At the r2SCAN meta-GGA level, the (10-10) surface plane of rhodium boride (Rh5B4) in #194 (terminated by Rh (out of Rh3B4) over 2 B (out of Rh3B4), half a layer of Rh, Rh3B2 (out of Rh3B4), Rh2B4 (out of Rh3B4) and 4 Rh) shows a vacuum work function of 4.95 eV. According to r²SCAN with HSE06 band edges, a missing Ga atom (v_Ga) in gallium aluminum phosphide (GaAlP2) in #115 (optimal growth conditions for forming the defect) (remark: further charges may be stable) has a formation energy E_f of the defect with charge -3 for a Fermi level at the top of the valence band of 7.51 eV. At the r²SCAN+rVV10 level, the (0001) W2MoSe2S4 surface in #187 (terminated by S over W, S and Se) shows a Δz of surface S (positive away from the slab center) of 0.00 angstrom. According to HSE06 hybrid DFT, the (110) surface of BaSi6N8 in Imm2 (ending in half a plane of Ba over N, from the bulk band edges) has an IP of 4.78 eV. According to r²SCAN+rVV10, the (1-10) surface of Nb2Se9 in P-1 (ending in Se over Se and Se, from the bulk band edges) has an IP of 4.95 eV. At the r2SCAN meta-GGA level, the (010) intermetallic ZrBi surface in #63 (terminated by Bi over 2 Bi) shows a tensile surface stress τ averaged over in-plane directions of 2.1 N/m. At the r2SCAN meta-GGA level, the (110) MgCdSi2As4 surface in #82 (terminated by As over MgSi, from the bulk band edges) shows an IP of 5.22 eV. At the PBE0 level, Ga on Hf's site next to Mg on Hf's site in HfZrO4 in Pc (an ordered alloy) (remark: the host may rearrange around Ga_Hf–Mg_Hf(-1)) shows a transition level (−1/−3) above E_v of 1.85 eV. At the HSE06 hybrid DFT level, the (110) surface plane of silver magnesium indium telluride (AgMg2InTe4) in #121 (terminated by AgInTe2 over Mg2Te2, from the bulk band edges) shows a conduction band minimum below the vacuum level of 3.90 eV. According to r2SCAN meta-GGA, the (100) intermetallic CaCo2Ga3 surface in #63 (terminated by half a layer of CaGa over Ga) has a vacuum work function of 3.06 eV. According to r²SCAN+rVV10, Sn2PoSe6 in #12 has an area-normalized exfoliation energy of 16.6 meV/Å^2, a per-atom exfoliation energy of 73 meV atom⁻¹ and an E_exf (lower-energy stacking) of 16.9 meV/Å^2. According to r²SCAN with HSE06 band edges, a Cu-on-In antisite defect (Cu_In) in copper indium aluminum sulfide (Cu2InAlS4) in #121 (optimal growth conditions for forming the defect) has a formation energy with the Fermi level at midgap of 0.26 eV. According to DD-RSH-CAM, S on the O site (S_O) in ZnSeO3 in #62 (8d site (0.19, 0.08, 0.37)) (remark: further charges may be stable) has a transition level (0/−4) above E_v of 4.80 eV and a transition level (0/−4) below E_c of 1.52 eV. At the r2SCAN meta-GGA level, the (010) intermetallic MnCo6Al5 surface in #65 (terminated by Co2Al2 over MnCo2Al) shows a Δz of surface Al (positive away from the slab center) of 0.00 angstrom and a Δz of surface Co (positive away from the slab center) of -0.01 angstrom. At the DD-RSH-CAM level, interstitial Cu (Cu_i) in AgNO3 in #161 shows a double donor level (+2/+1) above E_v of 2.18 eV, a double donor level (+2/+1) below E_c of 3.74 eV, a donor level (+1/0) above E_v of 4.50 eV and a donor ionization energy (+1/0) of 1.41 eV. At the HSE06 hybrid DFT level, the (001) Ag2Ga2TeS3 surface in #5 (terminated by Ag over Te, from the bulk band edges) shows an IP of 5.85 eV. According to r²SCAN with HSE06 band edges, Nb on the W site (Nb_W) in tetragonal Sr2MgWO6 has an unpaired electron number in the q = +1 state of 0.00, an unpaired electron number in the q = 0 state of 1 and an unpaired electron number in the q = -1 state of 0.00. At the r²SCAN with HSE06 band edges level, Pb on the Bi site (Pb_Bi) in SrBiO2Br in #63 (optimal growth conditions for forming the defect) shows a formation energy E_f of the defect with charge +1 for a Fermi level at the top of the valence band of 0.07 eV, a formation energy E_f of the defect with charge 0 for a Fermi level at the top of the valence band of 0.40 eV and a formation energy E_f of the defect with charge -1 for a Fermi level at the top of the valence band of 1.82 eV. According to r2SCAN meta-GGA, the (001) surface plane of calcium palladium silicide (CaPd2Si2) in #139 (terminated by Ca over Si) has a vacuum work function of 2.49 eV. At the r2SCAN meta-GGA level, a dilute Te solute in V5Si3 in I4/mcm (remark: it replaces Si; with a chemical potential of -1.19 eV for the replaced atom) shows an impurity solution energy relative to its pure element of 0.51 eV. At the DD-RSH-CAM level, the Cl self-interstitial (Cl_i) in sodium dysprosium chloride (Na3DyCl6) in #14 (remark: 4f levels left out) shows a transition level (+1/−1) above E_v of 3.05 eV and a transition level (+1/−1) below E_c of 5.83 eV. At the r²SCAN with HSE06 band edges level, a missing Zr atom (v_Zr) in magnesium zirconium nitride (MgZrN2) in #166 (optimal growth conditions for forming the defect) shows a formation energy with the Fermi level at midgap of 6.43 eV. According to r²SCAN with HSE06 band edges, the Se self-interstitial (Se_i) in zinc beryllium selenide (ZnBeSe2) in #122 (optimal growth conditions for forming the defect) has a formation energy E_f of the defect with charge +2 for a Fermi level at the top of the valence band of 2.27 eV, a formation energy E_f of the defect with charge +1 for a Fermi level at the top of the valence band of 2.53 eV, a formation energy E_f of the defect with charge 0 for a Fermi level at the top of the valence band of 3.10 eV, a formation energy E_f of the defect with charge -1 for a Fermi level at the top of the valence band of 6.40 eV and a formation energy E_f of the defect with charge -2 for a Fermi level at the top of the valence band of 9.50 eV. According to r²SCAN+rVV10 with HSE06 band edges, Al on the Zn site (Al_Zn) in cadmium zinc selenide (CdZnSe2) in #31 (optimal growth conditions for forming the defect) has a formation energy E_f of the defect with charge +1 for a Fermi level at the top of the valence band of -1.25 eV and a formation energy E_f of the defect with charge 0 for a Fermi level at the top of the valence band of 0.58 eV. According to r2SCAN meta-GGA, the (110) surface plane of yttrium rhodium germanide (Y2Rh3Ge5) in #72 (terminated by RhGe over 2 Ge) has a vacuum work function of 4.51 eV. At the r²SCAN+rVV10 with HSE06 band edges level, Mg on the La site (Mg_La) in La4N2Se3 in #15 (at (0.16, 0.42, 0.57), Wyckoff 8f, defect E_form minimized over allowed chemical potentials) shows a formation energy with the Fermi level at midgap of 1.50 eV. At the r2SCAN meta-GGA level, the (101) intermetallic ZrPd2Pt5 surface in #139 (terminated by half a layer of Pt over Pt and Pt and, on the other side, terminated by half a layer of Pt over Pd, Pt and Zr) shows a surface energy γ̄ (mean of top and bottom surfaces) of 2.11 J m-2 and a mean tensile surface stress averaged over in-plane directions of 2.4 N/m. At the HSE06 hybrid DFT level, a vacancy of Al next to a vacancy of N in wurtzite AlN in P63mc shows an acceptor ionization energy (0/−1) of 2.39 eV, an acceptor level (0/−1) below E_c of 3.21 eV, a double acceptor level (−1/−2) above E_v of 2.54 eV and a double acceptor level (−1/−2) below E_c of 3.06 eV. According to r²SCAN with HSE06 band edges, Al on the Ge site (Al_Ge) in Ge5Si11 in #1 (1a site (0.49, 0.43, 0.69), most favorable growth conditions for the defect) has a formation energy with the Fermi level at midgap of 0.34 eV. At the r2SCAN meta-GGA level, the (110) Ag2GeS3 surface in #36 (terminated by GeS2 over Ag, from the bulk band edges) shows a conduction band minimum below the vacuum level of 4.93 eV. According to r²SCAN+rVV10, the (001) Sn2(BF4)F3 surface in #62 (terminated by Sn over F, from the bulk band edges) has an IP of 6.85 eV. According to r²SCAN with HSE06 band edges, interstitial O in La2ZnPtO6 in P21/c (in the growth that favours it most) (remark: further charges may be stable) has a formation energy E_f of the defect with charge 0 for a Fermi level at the top of the valence band of 2.81 eV, a formation energy E_f of the defect with charge -1 for a Fermi level at the top of the valence band of 5.24 eV and a formation energy E_f of the defect with charge -2 for a Fermi level at the top of the valence band of 7.20 eV.